DFT results

monoclinic HfO2 [P21/c], H_{i}–H_{i} center, charge 0, C1 symmetry, local vibrational mode: the highest of 4, mainly a stretch of H-H / HSE06 at r2SCAN's lattice / harm. freq.: 4306 1/cm
β-Si3N4(0001) with NH2 and NH coverages of 6.0 and 6.0 nm⁻², band of the rock of CH3 bonded to Si (the highest in wavenumber of 3 such; 2 modes per cell) at the reacting site after the step N-H* + SiMe3Cl → N-SiMe2Cl* + CH4, A_cell = 1.5 nm² / HSE06-D3(BJ) (remark: such values missed their lab check in r2SCAN+rVV10; the product may have lower forms) / intensity-weighted centroid of the harmonic frequencies: 850 1/cm
silicon (001) (clean, 2x1 reconstruction), band of the bend of SiH bonded to three Si (2 modes per cell) at the reacting site after the step SiH4(g) → SiH3* + H* (at neighbouring atoms of two dimers in one row (bare Si and bare Ge)), A_cell = 2.4 nm² / r2SCAN+rVV10 (remark: the product may have lower forms) / intensity-weighted centroid of the harmonic frequencies: 623 1/cm / harmonic frequency ω of the deuterated analog (D for H): 458 1/cm
low-cristobalite SiO2(101) (single-silanol coverage: 4.9 nm⁻²), band of the Si-O stretch of OH bonded to Si (mixed with the motion of the slab's own bonds; the higher in wavenumber of 2 such; one mode per cell) at the reacting site after the step O-SiH2I* + H2O → O-SiH2(OH)* + HI (earlier: SiH2I2 binds at O-H and loses I as HI), A_cell = 1.6 nm² / rev-vdW-DF2 (remark: such values missed their lab check in r2SCAN+rVV10; the product may have lower forms) / harm. freq.: 920 1/cm
4H-SiC [P63mc], Mg on Si's site next to N on C's site, 4H polytype, charge -1, Cs symmetry, local vibrational mode: the 2nd highest of 2, in a phonon gap / HSE06 at r2SCAN's lattice (remark: its lab check passed, but had no case like this) / harm. freq.: 718 1/cm